Computed values

RPBE-D3//r2SCAN+rVV10 predicts that acetic acid adsorbed on bare Si(100), with buckled dimers (p(2×2)) (undissociated, 0.85 molecules/nm²) (remark: the same calculation in r2SCAN+rVV10 missed its lab check) has an E_slab+ads − E_slab − E_ads,free of -1.03 eV.
RPBE//rev-vdW-DF2 predicts that the elementary step MoOCl4* + Si* → MoOCl3* + SiCl* on Mo(321) (remark: this method puts whole depositions too far uphill) has an energy of reaction with all species adsorbed separately of -0.49 eV.
r2SCAN on r2SCAN+rVV10 geometries predicts that the reaction Ta-N + HF → Ta-F + H-N of one molecule with one Ta-N bond in Ta3N5 in the amorphous state (lowest of all such bonds tested) (remark: the same calculation in r2SCAN+rVV10 missed its lab check on reaction energies; a learned potential made the glass; the search is unsure in glasses with a metal; the attacked bond doesn't fully break) has a reaction energy relative to the gas-phase molecule and the pristine glass (negative = exothermic) of -1.75 eV.
rev-vdW-DF2 predicts that the elementary step CH2C(O)CHC(C)O* + O* → CHC(O)CHC(C)O* + OH* on Rh(211) has a C-H separation at the saddle point for the dissociating bond of 1.48 Å, a TS H···O distance (bond formation) of 1.18 Å, a rigid-slab imaginary frequency at the first-order saddle point, given as a positive number of 1382 1/cm, a net Bader charge of the adsorbate at the transition state of -1.65 e and a ZPE correction to the forward barrier of -0.18 eV.